Simulation summary

CrNb3P6O24 (R3, #146) / r2SCAN+U / average net Bader charge per Cr atom 2.06 e / average net Bader charge per Nb atom 3.04 e / average net Bader charge per P atom 3.92 e / average net Bader charge per O atom -1.44 e
FeTiSi (Pnma, #62) / DFT-r2SCAN / average net Bader charge per Ti atom 1.35 e / average net Bader charge per Fe atom -0.23 e / average net Bader charge per Si atom -1.13 e
AgBa2N (R3m, #160) / r2SCAN+rVV10 / average net Bader charge per Ba atom 1.25 e / average net Bader charge per Ag atom -0.72 e / average net Bader charge per N atom -1.78 e
Al2Pd9Ti (P4/mmm, #123) / DFT-r2SCAN / average net Bader charge per Ti atom 1.60 e / average net Bader charge per Pd atom -0.55 e / average net Bader charge per Al atom 1.69 e
IrSrF6 (P-1, #2) / DFT-r2SCAN / average net Bader charge per Sr atom 1.78 e / average net Bader charge per Ir atom 2.16 e / average net Bader charge per F atom -0.66 e
SnAu2BaSi (P4/nmm, #129) / DFT-r2SCAN / average net Bader charge per Ba atom 1.31 e / average net Bader charge per Au atom -0.93 e / average net Bader charge per Sn atom 0.17 e / average net Bader charge per Si atom 0.37 e
AuPd9Ti2 (P4/mmm, #123) / DFT-r2SCAN / average net Bader charge per Ti atom 1.60 e / average net Bader charge per Pd atom -0.33 e / average net Bader charge per Au atom -0.23 e
BiSr5As2 (I4/mcm, #140) / r2SCAN+rVV10 / average net Bader charge per Sr atom 1.30 e / average net Bader charge per Bi atom -2.08 e / average net Bader charge per As atom -2.03 e
Sn6CaBa (P-6m2, #187) / DFT-r2SCAN / average net Bader charge per Ba atom 1.18 e / average net Bader charge per Ca atom 1.41 e / average net Bader charge per Sn atom -0.43 e
Ga2MnMg (P4/mmm, #123) / DFT-r2SCAN / average net Bader charge per Mg atom 1.53 e / average net Bader charge per Mn atom 0.38 e / average net Bader charge per Ga atom -0.96 e
Zn4KAs2P (P4/mmm, #123) / DFT-r2SCAN / average net Bader charge per K atom 0.82 e / average net Bader charge per Zn atom 0.59 e / average net Bader charge per As atom -0.99 e / average net Bader charge per P atom -1.18 e
Sr3Ge2O7 (I4/mmm) / DFT-r2SCAN / average net Bader charge per Sr atom 1.60 e / average net Bader charge per Ge atom 2.54 e / average net Bader charge per O atom -1.41 e